Computed values

ordered TiTe₁.₅Se₁.₅ [Pm, monoclinic] / r²SCAN+rVV10 / density of electronic states g(E) within roughly 0.4 eV on either side of the Fermi level 0.256 states/eV per atom
AsFrK₂ [Fm-3m, cubic], (110) face, thickness t = 8.8 Å / DFT-r2SCAN / ionization energy 2.4 eV
Ag₃AuPt₂ [P-3m1, trigonal], (0001) face, thickness t = 7.1 Å / GAM / density of electronic states g(E) within roughly 0.2 eV on either side of the Fermi level 0.425 states/eV per atom
SiZr₈ [I4/mmm, tetragonal] / PET-OMat-S (machine-learned potential) / ΔH_f -0.1 eV atom⁻¹
CoRu₃Sc₂ [R-3m, rhombohedral], Au at the Co position (AuCo), 1 out of 4 / BEEF-vdW (remark: doubtful: it includes the strain energy of another functional's geometry) / energy of substitution 0.2 eV
Hf₃S₂Se₆Zr [Cm, monoclinic], neutral Se vacancy (VSe) (site 1 of 4), periodic cell with 36 atoms / HSE06+D3(BJ) / calculated width of the largest electronic gap close to E_F 1.445 eV / calculated gap between the highest occupied and lowest unoccupied levels 0.000 eV
In₂NNi₆ [Fm-3m, cubic], (111) face, thickness t = 17.3 Å / DFT (LDA) (remark: doubtful: it includes the strain energy of another functional's geometry) / surface energy γ 1.7 J m⁻²
MoNb₁₄Rh [P4/mmm, tetragonal], neutral Nb vacancy (VNb) (site 1 of 5), 32-atom simulation cell, with respect to the elemental phases / DFT-PBEsol / energy of formation 3.2 eV
B₂V₂Zr [I4/mmm, tetragonal], (100) face, thickness t = 8.5 Å / PET-OMat-S (machine-learned potential) / surface energy γ 2.9 J m⁻²
HP3-silicon disulfide, Mn at the Si position (MnSi), 1 out of 8 / DFT-r2SCAN / lattice constant a 5.552 Å / unit-cell edge length c 8.711 Å / mean dopant–neighbour distance over the 4 closest atoms 2.216 Å / ΔV/V (per-atom volumes) 0.423 %
Pt₅Ru₃ [P4/mmm, tetragonal], (110) face, thickness t = 9.6 Å / DFT-r2SCAN / WF 5.4 eV
B₂Ga₂InN₅ [P1, triclinic] / DFT (LDA) (remark: doubtful: it includes the strain energy of another functional's geometry) / ΔE_mix vs. Cm InGa₄N₅ and Cm InB₄N₅ 84.71 meV per atom
Mo₂Zn [P-3m1, trigonal] / DFT-PBEsol (remark: without LO-TO splitting) / maximum zone-center phonon frequency (no LO-TO splitting) 229 cm⁻¹
In₂LaYZn₂ [P-3m1, trigonal] / vdW-DF3-opt2 (remark: doubtful: it includes the strain energy of another functional's geometry) / ΔH_f -0.5 eV atom⁻¹
CdMg₂S₅Zn₂ [I-4m2, tetragonal] / DFT-r2SCAN / hole eff. mass (directional harmonic avg.) 0.590 mₑ
Nb3V8Al [P3m1], neutral Al-on-Nb antisite (next to 1 Al, 3 Nb and 12 V), 36-atom cell / DFT-HSE06 / density of electronic states g(E) within roughly 0.4 eV on either side of the Fermi level 0.837 states/eV per atom
InBP2 [P3m1], (11-20) surface, 3.6 Å film / PBEsol+D3 / ionization energy 5.1 eV
AlGeY [I4/mmm, tetragonal] / rev-vdW-DF2 / density of electronic states g(E) within roughly 0.4 eV on either side of the Fermi level 0.428 states/eV per atom
C15 Co₂Ti [Fd-3m, cubic], In at the Co position (InCo), 1 out of 16 / DFT-PBEsol / density of electronic states g(E) within roughly 0.4 eV on either side of the Fermi level 1.407 states/eV per atom / spin polarization near the Fermi level -3.35 % / total magnetic moment per cell 1.246 Bohr magnetons / maximum local spin moment 0.144 Bohr magnetons
CuBr2 [C2/m], sheet, 2 layers / rev-vdW-DF2 / cleavage energy E_cl 0.3 J m⁻²
Mg₂RhZr [I4/mmm, tetragonal], (100) face, thickness t = 8.6 Å / DFT-r2SCAN / WF 3.7 eV
Pt2NiAg [R-3m], (11-20) surface, 8.2 Å film / PET-OMat-S (machine-learned potential) / surface energy γ 1.7 J m⁻²
Ag₂AuBa₄ [C2/m, monoclinic] / DFT-PBEsol / B_0 20 GPa
ordered WS₁.₄Se₀.₆, nanosheet / HISS / calculated width of the largest electronic gap close to E_F 2.428 eV / calculated gap between the highest occupied and lowest unoccupied levels 2.428 eV
Ag₂SnTe₃ [Cc, monoclinic], neutral Ag vacancy (VAg) (site 1 of 2), periodic cell with 36 atoms / DFT-PBEsol / mean radial shift ⟨Δr⟩ of the defect's first neighbours (negative if inward) -0.252 Å / maximum host-atom displacement 0.324 Å
trigonal cesium bismuth bromide, I at the Br position (IBr) (next to 1 Bi), 1 out of 18 / DFT-r2SCAN / energy of substitution 0.5 eV
GeO₈SiSn₂ [Imm2, orthorhombic], neutral O vacancy (VO) (site 1 of 4), periodic cell with 36 atoms / DFT-HSE06 / calculated width of the largest electronic gap close to E_F 2.718 eV / calculated gap between the highest occupied and lowest unoccupied levels 2.718 eV
CaLa₄MgSe₆ [P2/m, monoclinic] / DFT-PBEsol / density of electronic states g(E) within roughly 0.4 eV on either side of the Fermi level 0.400 states/eV per atom
AuInSn [Cm, monoclinic], neutral Sn self-interstitial (Snᵢ), periodic cell with 36 atoms / DFT-r2SCAN / density of electronic states g(E) within roughly 0.4 eV on either side of the Fermi level 0.334 states/eV per atom
HfTiCu [P4/nmm], (110) surface, 8.6 Å film / HISS (remark: doubtful: it includes the strain energy of another functional's geometry) / surface energy γ 2.2 J m⁻²
BaMgBiH [P4/nmm], (100) surface, 7.1 Å film / DFT-HSE06 / surface energy γ 0.6 J m⁻²
Ni₄Sb₂Y [P4₂/mnm, tetragonal], (100) face, thickness t = 11.1 Å / DFT-PBEsol / WF 4.0 eV